## La12Si6Bi [Im-3]
r²SCAN results
volume magnetization μ_0M: 0.056 T
spin polarisation P(E_F): 68 %

## BaLa3Ni2O8 [Amm2]
r²SCAN+U results
volume magnetization μ_0M: 0.18 T

## CsTi(C2O4)2·5H2O [P21/m]
r²SCAN+U+rVV10 results
volume magnetization μ_0M: 0.041 T

## Ni2RhS4 [Imma]
r²SCAN results
volume magnetization μ_0M: 0.029 T
spin polarisation P(E_F): 4 %

## CoNi14Ga [Amm2]
r²SCAN results
volume magnetization μ_0M: 0.74 T
spin polarisation P(E_F): -68 %

## RuPtIn2 [P4/mmm]
r²SCAN results
volume magnetization μ_0M: 0.036 T
spin polarisation P(E_F): 8 %

## Rb3UPu3S8 [R-3m]
r²SCAN+rVV10 results
volume magnetization μ_0M: 0.44 T

## NiPtTaO6 [P42nm]
r²SCAN+U results
volume magnetization μ_0M: 0.35 T
spin polarisation P(E_F): -43 %

## Ag3UI2Cl6 [C2/m]
r²SCAN+U results
volume magnetization μ_0M: 0.032 T

## Ti3CrMn4 [P4/mmm]
r²SCAN results
volume magnetization μ_0M: 0.30 T
spin polarisation P(E_F): -46 %

## Rb3MnH8 [P63mc]
r²SCAN results
volume magnetization μ_0M: 0.12 T

## Co4PdPt3 [C2/m]
r²SCAN results
volume magnetization μ_0M: 1.03 T
spin polarisation P(E_F): -56 %

## NaLi2NpCl6 [R3]
r²SCAN+U results
volume magnetization μ_0M: 0.20 T

## K2SrHgF8 [P2/m]
r²SCAN results
volume magnetization μ_0M: 0.12 T

## ScTiCo2 [P4/mmm]
r²SCAN results
volume magnetization μ_0M: 0.22 T
spin polarisation P(E_F): 64 %

## Fr4TcO5 [I4]
r²SCAN results
volume magnetization μ_0M: 0.047 T

## BaYbAsCl [R3m]
r²SCAN+rVV10 results
volume magnetization μ_0M: 0.006 T
spin polarisation P(E_F): -77 %

## FrPuF6 [R-3]
r²SCAN+U results
volume magnetization μ_0M: 0.22 T

## Sc3TiCo2 [Cmcm]
r²SCAN results
volume magnetization μ_0M: 0.21 T
spin polarisation P(E_F): 11 %

## RbCr3Te5 [C2/m]
r²SCAN+rVV10 results
volume magnetization μ_0M: 0.14 T

## Cs3CrSe2S2 [Fmm2]
r²SCAN+rVV10 results
volume magnetization μ_0M: 0.040 T
spin polarisation P(E_F): 100 %

## Li3Mn2Cl8 [C2/m]
r²SCAN+U results
volume magnetization μ_0M: 0.39 T
spin polarisation P(E_F): 100 %

## CeCu2In [Fm-3m]
r²SCAN results
volume magnetization μ_0M: 0.13 T
spin polarisation P(E_F): 63 %

## CsGdNb6Cl18 [R3]
r²SCAN+rVV10 results
volume magnetization μ_0M: 0.13 T